{"formula": "monoclinic Zr3TiN4O2", "sg": "Cm, #8", "xc": "MACE-MPA-0 (machine-learned potential)", "volume [Å^3/atom]": 13.5}